Calculated properties

formula & symmetry & functional & shear modulus μ [GPa] & Young's modulus [GPa] \\
\hline
Cr$_3$PtN & P$\bar{1}$, No. 2 & DFT-r2SCAN & 83 & 213 \\